DFT results

1. PdAgRb2Cl6 [Fm-3m]: r²SCAN+rVV10 volumetric mass density 3.97 g cm⁻³, E_hull (compound itself excluded from the hull) -9 meV per atom, cohesive energy per atom 3.13 eV/atom, Fermi-level density of states 0.17 per eV per atom
2. SnPb2IF5 [P4mm]: optB86b-vdW volumetric mass density 7.22 g cm⁻³, E_hull (compound itself excluded from the hull) -4 meV per atom
3. Bi2Pb3Na3 [I4122], spin-unpolarized: r²SCAN volumetric mass density 7.86 g cm⁻³, cohesive energy per atom 2.28 eV/atom, Fermi-level density of states 0.407 per eV per atom
4. RuGaKO4 [C2]: GGA-PBE volumetric mass density 3.76 g cm⁻³, cohesive energy per atom 4.45 eV/atom
5. TiLi2TeO6 [Pnn2]: r²SCAN volumetric mass density 4.53 g cm⁻³, E_hull (compound itself excluded from the hull) -15 meV per atom, cohesive energy per atom 4.90 eV/atom
6. NaYbC2O6 [R-3]: r²SCAN volumetric mass density 4.45 g cm⁻³, cohesive energy per atom 5.70 eV/atom
7. CaSO3 [Pnma]: GGA-PBE volumetric mass density 2.78 g cm⁻³, E_hull (compound itself excluded from the hull) 86 meV per atom, cohesive energy per atom 4.96 eV/atom
8. brownmillerite (AlFeCa2O5): r²SCAN+U volumetric mass density 3.73 g cm⁻³, E_hull (compound itself excluded from the hull) -1 meV per atom [expt.: density 3.77 g/cm³]
9. InTlO2 [Ima2]: r²SCAN+rVV10 volumetric mass density 8.06 g cm⁻³, cohesive energy per atom 3.99 eV/atom
10. Ba2Pd3Zn14 [R-3m]: r²SCAN volumetric mass density 7.53 g cm⁻³, E_hull (compound itself excluded from the hull) 54 meV per atom, cohesive energy per atom 2.25 eV/atom, Fermi-level density of states 0.34 per eV per atom
11. Cr5Li3O8 [Pm]: r²SCAN+U volumetric mass density 4.42 g cm⁻³, E_hull (compound itself excluded from the hull) 188 meV per atom
12. CdBiNa3O5 [P-1]: r²SCAN volumetric mass density 6.13 g cm⁻³, E_hull (compound itself excluded from the hull) 26 meV per atom, cohesive energy per atom 3.55 eV/atom
13. ULi2F8 [I4/m]: r²SCAN+rVV10 volumetric mass density 4.88 g cm⁻³, E_hull (compound itself excluded from the hull) 22 meV per atom, cohesive energy per atom 4.85 eV/atom
14. VTeS [C2/m]: r²SCAN volumetric mass density 4.89 g cm⁻³, E_hull (compound itself excluded from the hull) 105 meV per atom, cohesive energy per atom 4.09 eV/atom, Fermi-level density of states 0.41 per eV per atom
15. FeRbSi2O6 [P1]: r²SCAN+U volumetric mass density 3.02 g cm⁻³
16. SrAg4As2 [R-3m]: r²SCAN volumetric mass density 7.57 g cm⁻³, E_hull (compound itself excluded from the hull) 27 meV per atom, Fermi-level density of states 0.08 per eV per atom
17. RbCaSb [P4/nmm]: GGA-PBE volumetric mass density 3.29 g cm⁻³, E_hull (compound itself excluded from the hull) -97 meV per atom, cohesive energy per atom 2.61 eV/atom
18. CaNaAs [P-62m]: r²SCAN+rVV10 volumetric mass density 3.19 g cm⁻³, E_hull (compound itself excluded from the hull) 6 meV per atom, cohesive energy per atom 3.17 eV/atom
19. Ru3LiSi2 [I4/mmm]: r²SCAN volumetric mass density 8.37 g cm⁻³, E_hull (compound itself excluded from the hull) -15 meV per atom, cohesive energy per atom 5.47 eV/atom, Fermi-level density of states 0.73 per eV per atom
20. OsNi3Zn2O8 [R-3m]: r²SCAN volumetric mass density 7.06 g cm⁻³, E_hull (compound itself excluded from the hull) 3 meV per atom, cohesive energy per atom 4.71 eV/atom, Fermi-level density of states 0.26 per eV per atom
21. YLi2NaP2 [P-3m1]: r²SCAN volumetric mass density 2.95 g cm⁻³, E_hull (compound itself excluded from the hull) 10 meV per atom, cohesive energy per atom 3.60 eV/atom
22. GaSb: GGA-PBE volumetric mass density 5.30 g cm⁻³, E_hull (compound itself excluded from the hull) -166 meV per atom, cohesive energy per atom 2.82 eV/atom, Fermi-level density of states 0.002 per eV per atom [expt.: density 5.619 g/cm³ (single crystal, 293 K), cohesive energy 580 kJ/mol (zinc blende)]
23. RuTa [P4/mmm]: GGA-PBE volumetric mass density 14.64 g cm⁻³, E_hull (compound itself excluded from the hull) -61 meV per atom, cohesive energy per atom 7.75 eV/atom, Fermi-level density of states 1.02 per eV per atom [expt.: density 14.83 g/cm³ (L1_0)]
24. Sn2FeF6 [P1]: r²SCAN+U volumetric mass density 4.63 g cm⁻³, E_hull (compound itself excluded from the hull) 42 meV per atom